Relaxed structures from a DFT study of these cases:
- trihydrido(trimethylamine)aluminium adsorbed on a full inhibitor layer of butanethiol (bound by BuSH → C4H9S* + ½ H2; 6.1 per nm²) on bare Cu(111)
- the reaction AlH3(NMe3) → AlH3* + NMe3* (AlH3(NMe3) = trihydrido(trimethylamine)aluminium) at a full inhibitor layer of butanethiol (bound by BuSH → C4H9S* + ½ H2; 6.1 per nm²) on bare Cu(111)
- the reaction [C4H9S]* + AlH3(NMe3) → [C4H9S]AlH3* + NMe3 (AlH3(NMe3) = trihydrido(trimethylamine)aluminium) at a full inhibitor layer of butanethiol (bound by BuSH → C4H9S* + ½ H2; 6.1 per nm²) on bare Cu(111)
- the reaction AlH3(NMe3) → AlH2(NMe3)* + H* (AlH3(NMe3) = trihydrido(trimethylamine)aluminium) at a full inhibitor layer of butanethiol (bound by BuSH → C4H9S* + ½ H2; 6.1 per nm²) on bare Cu(111)
- trihydrido(trimethylamine)aluminium adsorbed on a full inhibitor layer of butanethiol (bound by BuSH → C4H9S* + ½ H2; 6.1 per nm²), less one molecule per cell, on bare Cu(111)
- the reaction AlH3(NMe3) → AlH3* + NMe3* (AlH3(NMe3) = trihydrido(trimethylamine)aluminium) at a full inhibitor layer of butanethiol (bound by BuSH → C4H9S* + ½ H2; 6.1 per nm²), less one molecule per cell, on bare Cu(111)
- the reaction [C4H9S]* + AlH3(NMe3) → H* + [C4H9S]AlH2(NMe3) (AlH3(NMe3) = trihydrido(trimethylamine)aluminium) at a full inhibitor layer of butanethiol (bound by BuSH → C4H9S* + ½ H2; 6.1 per nm²), less one molecule per cell, on bare Cu(111)

They can include metastable forms and reference structures, such as a clean host or a free molecule. Learned potentials proposed many of the starting structures, and made any amorphous part.

A slab (AlC39Cu108H93NS9), relaxed in r2SCAN+rVV10 with the first 54 atoms held:
251
Lattice="13.0813 0 0 -6.5407 11.3288 0 0 0 32.5" pbc="T T F"
Cu 2.907 0 6
Cu 7.267 0 6
Cu 11.628 0 6
Cu 0.727 1.259 6
Cu 5.087 1.259 6
Cu 9.448 1.259 6
Cu -1.454 2.518 6
Cu 2.907 2.518 6
Cu 7.267 2.518 6
Cu 0.727 3.776 6
Cu 5.087 3.776 6
Cu 9.448 3.776 6
Cu -1.454 5.035 6
Cu 2.907 5.035 6
Cu 7.267 5.035 6
Cu -3.634 6.294 6
Cu 0.727 6.294 6
Cu 5.087 6.294 6
Cu -1.454 7.553 6
Cu 2.907 7.553 6
Cu 7.267 7.553 6
Cu -3.634 8.811 6
Cu 0.727 8.811 6
Cu 5.087 8.811 6
Cu -5.814 10.07 6
Cu -1.453 10.07 6
Cu 2.907 10.07 6
Cu 1.454 0 8.056
Cu 5.814 0 8.056
Cu 10.174 0 8.056
Cu -0.727 1.259 8.056
Cu 3.634 1.259 8.056
Cu 7.994 1.259 8.056
Cu 1.454 2.518 8.056
Cu 5.814 2.518 8.056
Cu 10.174 2.518 8.056
Cu -0.727 3.776 8.056
Cu 3.634 3.776 8.056
Cu 7.994 3.776 8.056
Cu -2.907 5.035 8.056
Cu 1.454 5.035 8.056
Cu 5.814 5.035 8.056
Cu -0.727 6.294 8.056
Cu 3.634 6.294 8.056
Cu 7.994 6.294 8.056
Cu -2.907 7.553 8.056
Cu 1.454 7.553 8.056
Cu 5.814 7.553 8.056
Cu -5.087 8.811 8.056
Cu -0.727 8.811 8.056
Cu 3.634 8.811 8.056
Cu -2.907 10.07 8.056
Cu 1.454 10.07 8.056
Cu 5.814 10.07 8.056
Cu 2.171 1.239 10.135
Cu 6.52 1.236 10.129
Cu 10.892 1.242 10.121
Cu 0.003 2.517 10.124
Cu 4.359 2.515 10.099
Cu 8.71 2.502 10.076
Cu 2.162 3.742 10.101
Cu 6.538 3.747 10.1
Cu 10.893 3.76 10.102
Cu -0.022 5.015 10.134
Cu 4.371 5.02 10.092
Cu 8.698 5.028 10.112
Cu -2.191 6.28 10.112
Cu 2.16 6.294 10.094
Cu 6.531 6.291 10.08
Cu -0.011 7.516 10.111
Cu 4.359 7.529 10.1
Cu 8.723 7.53 10.099
Cu -2.194 8.792 10.132
Cu 2.165 8.798 10.128
Cu 6.52 8.814 10.136
Cu -4.371 10.062 10.115
Cu -0.003 10.052 10.091
Cu 4.355 10.061 10.095
Cu -2.185 11.305 10.094
Cu 2.178 11.305 10.093
Cu 6.548 11.311 10.118
Cu 2.947 5.024 12.032
Cu 5.077 1.258 12.149
Cu 9.45 1.266 12.135
Cu -1.461 2.551 12.129
Cu 7.258 2.551 12.14
Cu 9.408 3.741 12.098
Cu 7.236 5.038 12.132
Cu 2.907 7.47 12.142
Cu 7.244 7.514 12.099
Cu -1.446 10.113 12.131
Cu 2.896 10.11 12.136
Cu -3.623 11.269 12.15
Cu 0.723 11.259 12.132
Cu 5.072 11.266 12.132
Cu 0.763 1.273 12.168
Cu 2.919 2.584 12.152
Cu 5.101 3.744 12.178
Cu 0.76 3.792 12.236
Cu -1.443 5.018 12.163
Cu 0.745 6.275 12.181
Cu 5.104 6.316 12.165
Cu 9.407 6.304 12.169
Cu -1.454 7.48 12.159
Cu -3.616 8.79 12.152
Cu 0.733 8.771 12.151
Cu 5.069 8.792 12.167
Cu -5.818 10.085 12.209
S 12.384 1.065 13.885
S 7.926 1.248 13.882
S 3.503 1.277 13.912
S -2.853 5.146 13.913
S -5.009 8.792 13.948
S 3.494 8.794 13.901
S -0.791 8.856 13.897
S 5.687 5.016 14.011
S 0.887 5.112 14.205
H 3.18 5.709 14.27
H 7.775 4.079 14.753
H 2.926 4.095 14.957
C 2.566 5.126 14.96
H 7.672 5.81 15.09
H 5.346 0.453 15.229
H 9.813 0.591 15.222
H 5.305 2.222 15.181
H 9.592 2.344 15.237
C 7.133 4.862 15.154
H 0.997 9.756 15.228
H 6.816 10.671 15.232
C 4.697 1.327 15.331
C 9.073 1.386 15.328
H -2.83 7.132 15.253
H -3.018 9.133 15.278
H 5.358 9.466 15.263
C 0.128 0.405 15.41
H 1.097 0.903 15.437
C -2.432 6.135 15.433
H 0.881 7.993 15.37
C 4.549 8.757 15.425
C 0.308 8.923 15.386
C -4.063 9.408 15.423
H -4.125 10.494 15.384
H -1.474 3.366 15.472
H -1.342 6.206 15.452
H 4.984 7.754 15.467
Al -0.033 3.807 15.941
H 1.163 2.763 15.973
C 2.603 5.755 16.354
H 3.377 6.525 16.352
C 3.932 1.35 16.641
C 8.269 1.281 16.61
H 11.933 1.683 16.568
H 7.422 1.969 16.559
H 3.23 2.187 16.633
H 5.928 3.772 16.552
C 6.713 4.532 16.579
H 1.658 6.273 16.553
H -1.055 10.023 16.632
H 3.336 10.115 16.567
H 7.834 0.278 16.69
H 3.321 0.447 16.712
C 12.405 0.701 16.662
H 10.348 4.438 16.694
C -2.979 5.503 16.698
H 9.015 5.577 16.708
H 8.532 7.738 16.665
H -1.258 8.283 16.705
H 2.85 8.447 16.706
C -4.656 8.826 16.69
H 7.346 9.019 16.713
C -0.506 9.074 16.658
C 3.727 9.095 16.658
H 5.036 11.323 16.745
H 5.307 6.085 17.042
H 7.573 4.063 17.073
H -0.05 4.676 17.298
H 6.972 6.528 17.329
H 3.88 4.369 17.387
C 6.257 5.706 17.428
H 2.178 3.966 17.475
C 2.881 4.799 17.507
H 1.078 1.268 17.747
H 9.572 2.573 17.729
C 9.103 1.589 17.848
H 5.455 2.331 17.808
H 5.528 0.592 17.882
C 0.176 0.676 17.928
H 9.927 0.875 17.916
C 4.831 1.437 17.871
H -1.338 6.165 17.92
H 0.895 8.06 17.935
C 0.362 9.017 17.913
H 5.412 9.6 17.902
H 1.135 9.79 17.853
C -2.43 6.13 17.976
H 4.912 7.936 18.028
C 4.529 8.958 17.951
H -2.946 9.16 17.959
C -4.019 9.365 17.967
H -4.111 10.452 17.986
H -2.779 7.16 18.064
H -6.035 10.984 18.131
C 2.75 5.517 18.839
C 6.123 5.328 18.898
H 1.733 5.903 18.943
H 3.438 6.362 18.911
H -0.9 2.245 18.962
H 5.393 4.527 19.041
C -0.55 1.226 19.149
C 8.29 1.561 19.136
H 7.501 2.317 19.12
H -2.458 4.314 19.142
H 3.315 10.311 19.141
C 4.036 1.478 19.17
H 3.34 2.322 19.171
C -2.845 5.335 19.205
H 8.492 7.688 19.229
C -4.655 8.779 19.222
C -0.427 9.188 19.206
C 3.721 9.297 19.196
H -1.01 10.113 19.196
H 3.447 0.568 19.307
H 7.81 0.589 19.28
H 7.078 4.973 19.291
H 9.148 5.268 19.281
H 2.877 8.614 19.319
H 7.366 9.041 19.283
H 11.663 0.616 19.411
H -1.12 8.358 19.364
H 5.808 6.176 19.51
H 2.942 4.857 19.689
H 0.11 1.254 20.019
H 4.694 1.582 20.035
H 8.922 1.756 20.006
H 0.017 4.629 20.051
H -2.462 5.778 20.128
H -4.167 9.147 20.127
H 0.241 9.228 20.07
H 4.337 9.234 20.096
H 0.779 6.82 20.74
C -0.115 4.373 21.105
H -0.932 3.653 21.18
H 0.811 3.882 21.461
C 0.622 6.541 21.782
N -0.44 5.56 21.874
H 1.582 6.164 22.184
H 0.347 7.438 22.341
H -1.544 4.518 23.309
C -0.71 5.22 23.257
H 0.161 4.757 23.757
H -0.982 6.12 23.812

A slab (AlC36Cu108H84S9), relaxed in r2SCAN+rVV10 with the first 54 atoms held:
238
Lattice="13.0813 0 0 -6.5407 11.3288 0 0 0 32.5" pbc="T T F"
Cu 2.907 0 6
Cu 7.267 0 6
Cu 11.628 0 6
Cu 0.727 1.259 6
Cu 5.087 1.259 6
Cu 9.448 1.259 6
Cu -1.454 2.518 6
Cu 2.907 2.518 6
Cu 7.267 2.518 6
Cu 0.727 3.776 6
Cu 5.087 3.776 6
Cu 9.448 3.776 6
Cu -1.454 5.035 6
Cu 2.907 5.035 6
Cu 7.267 5.035 6
Cu -3.634 6.294 6
Cu 0.727 6.294 6
Cu 5.087 6.294 6
Cu -1.454 7.553 6
Cu 2.907 7.553 6
Cu 7.267 7.553 6
Cu -3.634 8.811 6
Cu 0.727 8.811 6
Cu 5.087 8.811 6
Cu -5.814 10.07 6
Cu -1.453 10.07 6
Cu 2.907 10.07 6
Cu 1.454 0 8.056
Cu 5.814 0 8.056
Cu 10.174 0 8.056
Cu -0.727 1.259 8.056
Cu 3.634 1.259 8.056
Cu 7.994 1.259 8.056
Cu 1.454 2.518 8.056
Cu 5.814 2.518 8.056
Cu 10.174 2.518 8.056
Cu -0.727 3.776 8.056
Cu 3.634 3.776 8.056
Cu 7.994 3.776 8.056
Cu -2.907 5.035 8.056
Cu 1.454 5.035 8.056
Cu 5.814 5.035 8.056
Cu -0.727 6.294 8.056
Cu 3.634 6.294 8.056
Cu 7.994 6.294 8.056
Cu -2.907 7.553 8.056
Cu 1.454 7.553 8.056
Cu 5.814 7.553 8.056
Cu -5.087 8.811 8.056
Cu -0.727 8.811 8.056
Cu 3.634 8.811 8.056
Cu -2.907 10.07 8.056
Cu 1.454 10.07 8.056
Cu 5.814 10.07 8.056
Cu 2.175 1.245 10.13
Cu 6.522 1.242 10.128
Cu 10.893 1.248 10.123
Cu 0.006 2.524 10.125
Cu 4.363 2.521 10.098
Cu 8.713 2.508 10.078
Cu 2.166 3.746 10.102
Cu 6.54 3.752 10.098
Cu 10.895 3.763 10.102
Cu -0.019 5.02 10.132
Cu 4.37 5.025 10.095
Cu 8.7 5.03 10.109
Cu -2.188 6.286 10.107
Cu 2.163 6.297 10.09
Cu 6.534 6.296 10.079
Cu -0.007 7.52 10.108
Cu 4.363 7.533 10.097
Cu 8.722 7.535 10.095
Cu -2.191 8.797 10.13
Cu 2.168 8.803 10.125
Cu 6.521 8.82 10.135
Cu -4.368 10.068 10.112
Cu 0 10.058 10.09
Cu 4.357 10.066 10.095
Cu -6.532 11.316 10.116
Cu -2.182 11.308 10.093
Cu 2.181 11.31 10.094
Cu 2.944 5.026 12.042
Cu 5.079 1.261 12.147
Cu 9.454 1.27 12.138
Cu -1.456 2.556 12.136
Cu 7.26 2.557 12.138
Cu 9.411 3.743 12.104
Cu 7.24 5.043 12.127
Cu 2.908 7.47 12.133
Cu 7.242 7.52 12.1
Cu -3.611 8.795 12.146
Cu 0.737 8.775 12.146
Cu -1.443 10.116 12.134
Cu 2.898 10.112 12.138
Cu -3.62 11.27 12.148
Cu 0.726 11.263 12.132
Cu 5.074 11.267 12.134
Cu 0.772 1.278 12.161
Cu 2.922 2.588 12.153
Cu 5.101 3.746 12.175
Cu 0.764 3.796 12.237
Cu -1.439 5.021 12.159
Cu 0.749 6.28 12.178
Cu 5.104 6.318 12.163
Cu 9.404 6.314 12.159
Cu -1.452 7.482 12.157
Cu 5.071 8.794 12.166
Cu -5.817 10.09 12.209
S 12.405 1.064 13.876
S 3.509 1.274 13.909
S 7.927 1.263 13.882
S -2.863 5.158 13.898
S -4.995 8.804 13.943
S 3.498 8.779 13.896
S -0.778 8.853 13.893
S 5.695 5.014 14.001
S 0.92 5.14 14.205
H 3.198 5.789 14.361
H 7.759 4.042 14.762
H 2.959 4.155 15.003
C 2.577 5.178 15.018
H 7.687 5.779 15.088
H 5.329 0.42 15.234
H 9.818 0.607 15.215
H 5.335 2.189 15.168
H 9.595 2.36 15.234
C 7.13 4.841 15.154
H 1.004 9.758 15.228
H 6.792 10.661 15.241
C 4.704 1.311 15.327
C 9.077 1.401 15.326
H -2.856 7.119 15.269
H -3.011 9.141 15.282
H 5.381 9.409 15.252
C 0.125 0.399 15.411
H 1.102 0.88 15.437
H -1.463 3.36 15.388
C -2.441 6.126 15.431
H -1.352 6.21 15.438
H 0.896 7.993 15.364
C 4.548 8.729 15.421
C 0.319 8.921 15.383
C -4.058 9.414 15.425
H -4.122 10.5 15.392
H 4.95 7.714 15.477
H 1.172 2.756 15.938
Al -0.03 3.794 15.889
C 2.548 5.773 16.429
H 3.297 6.566 16.472
H 3.375 10.138 16.544
C 8.275 1.293 16.609
C 3.941 1.368 16.637
H 11.947 1.7 16.573
H 7.423 1.974 16.557
H 3.275 2.235 16.629
H 5.907 3.773 16.556
C 6.693 4.533 16.578
H 1.583 6.257 16.61
C 3.734 9.107 16.647
H -1.054 10.003 16.635
H 7.848 0.287 16.693
H 3.291 0.493 16.71
C 12.408 0.712 16.664
H 10.396 4.415 16.687
C -2.957 5.473 16.7
H 9.035 5.523 16.73
H 8.526 7.738 16.658
H -1.241 8.261 16.696
H 2.837 8.488 16.698
C -4.652 8.827 16.69
H 7.353 9.03 16.721
C -0.497 9.06 16.656
H 11.573 0.015 16.753
H 5.266 6.071 17.017
H 7.548 4.07 17.088
H -0.084 4.661 17.24
H 6.926 6.554 17.268
C 6.228 5.722 17.401
H 2.137 3.954 17.507
H 3.833 4.392 17.461
C 2.822 4.8 17.571
H 1.09 1.269 17.741
H 9.569 2.598 17.726
C 9.107 1.611 17.847
H 5.499 2.29 17.807
H 5.511 0.549 17.872
C 0.189 0.675 17.923
H 9.936 0.904 17.917
C 4.844 1.418 17.866
H -1.311 6.214 17.864
H 0.916 8.046 17.916
C 0.375 8.999 17.908
C 4.529 8.956 17.942
H -2.931 9.139 17.95
H 5.428 9.577 17.892
H 1.14 9.78 17.856
C -2.395 6.118 17.964
H 4.885 7.925 18.024
C -4.001 9.355 17.965
H -4.081 10.443 17.987
H -2.799 7.125 18.074
H -6.02 10.98 18.11
C 6.119 5.382 18.881
C 2.66 5.482 18.92
H -0.864 2.236 18.991
H 1.628 5.82 19.046
H 3.314 6.354 19.007
C 8.293 1.578 19.133
H 7.503 2.334 19.12
H -2.206 4.323 19.149
H 5.424 4.556 19.052
H 3.339 10.337 19.127
C -0.528 1.209 19.156
C 4.052 1.479 19.166
H 3.389 2.348 19.175
C -2.707 5.293 19.203
H 8.5 7.682 19.227
C -4.638 8.773 19.221
C -0.409 9.141 19.206
C 3.726 9.317 19.185
H -0.962 10.084 19.238
H 3.428 0.591 19.296
H 7.812 0.605 19.273
H 7.092 5.078 19.276
H 9.301 5.107 19.299
H -1.13 8.329 19.323
H 2.87 8.65 19.309
H 7.385 9.042 19.285
H 11.678 0.605 19.407
H 5.774 6.232 19.473
H 2.893 4.809 19.748
H 0.135 1.21 20.025
H 4.714 1.55 20.032
H 8.923 1.769 20.005
H -2.374 5.792 20.116
H -4.145 9.139 20.124
H 0.259 9.119 20.07
H 4.339 9.244 20.086

A slab (AlC35Cu108H84NS8), relaxed in r2SCAN+rVV10 with the first 54 atoms held:
237
Lattice="13.0813 0 0 -6.5407 11.3288 0 0 0 30" pbc="T T F"
Cu 2.907 0 6
Cu 7.267 0 6
Cu 11.628 0 6
Cu 0.727 1.259 6
Cu 5.087 1.259 6
Cu 9.448 1.259 6
Cu -1.454 2.518 6
Cu 2.907 2.518 6
Cu 7.267 2.518 6
Cu 0.727 3.776 6
Cu 5.087 3.776 6
Cu 9.448 3.776 6
Cu -1.454 5.035 6
Cu 2.907 5.035 6
Cu 7.267 5.035 6
Cu -3.634 6.294 6
Cu 0.727 6.294 6
Cu 5.087 6.294 6
Cu -1.454 7.553 6
Cu 2.907 7.553 6
Cu 7.267 7.553 6
Cu -3.634 8.811 6
Cu 0.727 8.811 6
Cu 5.087 8.811 6
Cu -5.814 10.07 6
Cu -1.453 10.07 6
Cu 2.907 10.07 6
Cu 1.454 0 8.056
Cu 5.814 0 8.056
Cu 10.174 0 8.056
Cu -0.727 1.259 8.056
Cu 3.634 1.259 8.056
Cu 7.994 1.259 8.056
Cu 1.454 2.518 8.056
Cu 5.814 2.518 8.056
Cu 10.174 2.518 8.056
Cu -0.727 3.776 8.056
Cu 3.634 3.776 8.056
Cu 7.994 3.776 8.056
Cu -2.907 5.035 8.056
Cu 1.454 5.035 8.056
Cu 5.814 5.035 8.056
Cu -0.727 6.294 8.056
Cu 3.634 6.294 8.056
Cu 7.994 6.294 8.056
Cu -2.907 7.553 8.056
Cu 1.454 7.553 8.056
Cu 5.814 7.553 8.056
Cu -5.087 8.811 8.056
Cu -0.727 8.811 8.056
Cu 3.634 8.811 8.056
Cu -2.907 10.07 8.056
Cu 1.454 10.07 8.056
Cu 5.814 10.07 8.056
Cu 2.17 1.247 10.14
Cu 6.53 1.244 10.133
Cu 10.888 1.244 10.138
Cu -0.009 2.502 10.075
Cu 4.357 2.524 10.115
Cu 8.718 2.52 10.103
Cu 2.185 3.748 10.092
Cu 6.521 3.744 10.107
Cu 10.893 3.746 10.096
Cu -0.035 5.024 10.081
Cu 4.355 5.024 10.102
Cu 8.722 5.024 10.102
Cu -2.19 6.302 10.093
Cu 2.184 6.3 10.09
Cu 6.519 6.302 10.105
Cu -0.008 7.545 10.077
Cu 4.358 7.523 10.117
Cu 8.719 7.527 10.103
Cu -2.192 8.805 10.137
Cu 2.17 8.802 10.14
Cu 6.53 8.805 10.134
Cu -4.36 10.063 10.094
Cu 0.003 10.063 10.102
Cu 4.364 10.065 10.095
Cu -2.177 11.314 10.095
Cu 2.183 11.314 10.094
Cu 6.545 11.311 10.103
Cu 5.092 1.281 12.143
Cu 9.455 1.268 12.149
Cu -1.432 2.566 12.148
Cu 0.724 3.8 12.084
Cu -1.445 5.026 12.111
Cu 2.859 5.026 12.098
Cu 7.284 5.025 12.059
Cu 0.725 6.25 12.084
Cu -1.433 7.485 12.147
Cu -3.625 8.787 12.148
Cu 5.09 8.772 12.145
Cu -5.806 10.112 12.144
Cu -1.442 10.117 12.15
Cu 2.912 10.118 12.135
Cu -3.629 11.263 12.133
Cu 0.735 11.264 12.139
Cu 0.725 1.284 12.159
Cu 2.873 2.599 12.185
Cu 7.267 2.582 12.159
Cu 5.084 3.784 12.213
Cu 9.47 3.752 12.175
Cu -3.612 6.3 12.177
Cu 5.085 6.268 12.214
Cu 2.873 7.453 12.184
Cu 7.266 7.467 12.155
Cu 0.724 8.767 12.16
Cu 5.098 11.261 12.152
S 3.564 1.237 13.877
S 7.929 1.267 13.898
S 12.264 1.253 13.922
S -0.824 8.795 13.924
S 3.555 8.812 13.879
S 7.934 8.768 13.898
S 10.086 5.026 14.015
S 4.959 5.027 14.131
H 7.167 5.877 14.631
H -0.858 4.134 14.745
H 7.132 4.11 14.66
H -0.857 5.91 14.748
C -1.431 5.022 15.025
C 6.596 5.01 14.977
H 5.418 0.519 15.226
H 5.408 9.54 15.227
H 1.018 0.432 15.25
H 9.789 0.611 15.278
H 0.933 2.197 15.29
H 5.176 2.279 15.301
H 9.535 2.365 15.301
H -3.542 7.673 15.307
H 0.916 7.83 15.29
H 5.18 7.779 15.298
H -3.3 9.429 15.291
H 1.017 9.594 15.255
C 0.341 1.282 15.369
C 4.674 1.309 15.352
C 9.034 1.394 15.377
C -4.05 8.64 15.383
C 4.669 8.744 15.351
C 0.332 8.75 15.371
C -1.773 5.02 16.501
C 6.486 5.037 16.492
H 3.318 0.196 16.585
C 3.869 1.145 16.626
C 3.862 8.9 16.625
H 3.306 9.846 16.586
H 7.732 0.275 16.661
H 12.034 0.295 16.67
C -0.446 1.213 16.665
C 8.224 1.255 16.651
H 3.119 1.94 16.692
H -1.161 2.044 16.706
H 7.419 1.999 16.66
H -2.394 4.146 16.73
H 8.395 4.101 16.713
H 8.462 5.836 16.665
H -2.386 5.898 16.735
H -1.173 7.994 16.707
H 7.416 8.017 16.66
H 3.114 8.103 16.684
C -4.867 8.769 16.654
C -0.456 8.822 16.666
H -5.369 9.745 16.661
H -1.054 9.742 16.67
H 5.892 4.184 16.846
H 5.951 5.94 16.816
C 7.891 5 17.081
H 0.079 4.142 17.173
H 0.077 5.89 17.183
C -0.543 5.014 17.4
H 1.199 0.448 17.821
H 5.549 0.426 17.764
H 1.185 9.588 17.828
H 5.533 9.624 17.774
H 9.915 0.703 17.865
C 0.452 1.246 17.898
C 4.748 1.165 17.872
C 9.08 1.41 17.905
H 5.246 2.139 17.941
H 1.02 2.183 17.914
H 9.535 2.408 17.914
H -3.577 7.619 17.939
H 1.009 7.851 17.915
H 5.239 7.909 17.949
C -4.016 8.623 17.913
C 0.441 8.788 17.9
C 4.735 8.881 17.877
H -3.17 9.317 17.862
C 7.953 5.042 18.598
H 2.995 4.562 18.665
C -0.949 5.006 18.867
H 7.379 4.223 19.041
H 8.982 4.956 18.955
H 7.549 5.981 18.982
C 3.961 0.889 19.146
H -1.54 4.116 19.102
H -1.564 5.879 19.102
C 3.939 9.151 19.147
H 3.42 10.11 19.084
H -3.103 11.26 19.079
H 12.231 0.138 19.237
H 7.863 0.189 19.227
C -0.326 1.097 19.198
C 8.285 1.197 19.187
C -4.809 8.875 19.189
C -0.341 8.929 19.199
H -5.196 9.897 19.218
H -0.868 9.885 19.241
H 3.211 1.663 19.326
H -1.076 1.885 19.296
H 7.451 1.9 19.251
H -1.088 8.137 19.293
H 7.412 8.203 19.257
H 3.184 8.379 19.316
H -0.093 5.022 19.543
H 5.197 5.918 19.506
H 5.172 3.508 19.867
H 4.618 0.84 20.018
H 4.59 9.192 20.024
H 0.334 1.161 20.065
H 8.91 1.334 20.073
H -4.193 8.725 20.079
H 0.319 8.865 20.067
Al 2.523 4.832 20.175
H 1.945 6.294 20.505
C 5.08 6.066 20.579
H 4.534 6.99 20.755
H 1.845 3.6 20.947
C 5.05 3.679 20.936
H 6.069 6.123 21.047
N 4.31 4.939 21.14
H 4.476 2.858 21.361
H 6.034 3.732 21.413
C 4.085 5.158 22.581
H 3.526 6.082 22.717
H 3.505 4.328 22.981
H 5.042 5.226 23.108
